With PBEsol, we obtain for monoclinic Ni₄HgSb (C2/m) a θ_D from the mean sound velocity of 223.8 K.
With r2SCAN+D3(BJ), we obtain for tetragonal Zr₂SiAsTe₂ (P4̄m2) (+0.75% biaxial strain in the (001) plane) a minimum optical phonon frequency ω_min at the Γ point (imaginary modes negative) of 67.99 cm-1.
Calculations on tetragonal RbKMg₂P₂ (P4mm) with PET-OMat-S (machine-learned potential) yield a mean atomic volume of 26.5 Å³/atom.
With PBEsol, we obtain for rhombohedral SrMgSSe (R3m) a formation energy of -1.70 eV/atom.